compound, symmetry, system, theory, result
MnP-type iron(III) phosphide, -, "neutral interstitial C, periodic cell with 32 atoms", r2SCAN, D(E) averaged from about 0.4 eV below to about 0.4 eV above E_F 0.222 states/eV per atom; total spin moment per cell 0.068 μB; maximum local spin moment 0.984 μB
lithium metagermanate(110) slab, Cmc2₁, film thickness 4.8 Å, HSE06@PBE, VBM depth below vacuum 7.28 eV